An O atom (bonded to 2 Ga and 1 Zn; 2.76 Å from the defect) at an O vacancy (charge 0; the missing O was bonded to 3 Ga; nearest metals Ga at 1.4 Å, Ga at 2.2 Å, Ga at 2.8 Å, Zn at 3.3 Å and Ga at 3.3 Å) in amorphous Ga-Zn oxide (Ga:Zn = 2:1) was studied in LAK on r²SCAN geometries (remark: such values missed their lab check; a learned potential made the glass), where its ¹⁷O C_Q equals 5.90 MHz.

An O atom (bonded to 4 In; 2.82 Å from the defect) at an O vacancy holding one H (charge -1; as H on metal; the missing O was bonded to 3 In; nearest metals In at 1.7 Å, In at 1.9 Å, In at 2.2 Å, In at 3.3 Å and In at 3.7 Å) in In-Zn-O in the amorphous phase (In:Zn at. ratio 2:1) was studied in r²SCAN (remark: such values missed their lab check; a learned potential made the glass; it may ionize in a larger cell; metals trap two of the electrons, and in HSE06 such forms are almost never as stable as charge +1), where its ¹⁷O C_Q equals 2.76 MHz and its ηQ equals 0.70.

An O atom (bonded to 2 Ga and 1 Zn at 1.81 to 2.09 Å) in Ga-Zn-O in the amorphous phase (Ga:Zn at. ratio 1:1) (defect-free, melt-quenched sample 4) was studied in r²SCAN with semicore states (remark: such values missed their lab check; a learned potential made the glass; the sign means little, as η is near 1), where its ¹⁷O C_Q equals -4.44 MHz.

Within r²SCAN, an O atom (bonded to 2 In and 1 Ga; 2.74 Å from the defect) at an O vacancy with one H 4.3 Å away (charge -1; as H on metal; the missing O was bonded to 1 In and 2 Ga; the metals nearest to the vacant site are Ga at 1.6 Å, Ga at 1.7 Å, In at 1.8 Å, Ga at 2.7 Å and Ga at 4.2 Å) in In-Ga-O in the amorphous phase (In:Ga at. ratio 1:1) (remark: such values missed their lab check; a learned potential made the glass; metals trap two of the electrons, and in HSE06 such forms are almost never as stable as charge +1) is found to have a ¹⁷O C_Q of 4.37 MHz and a ηQ of 0.77.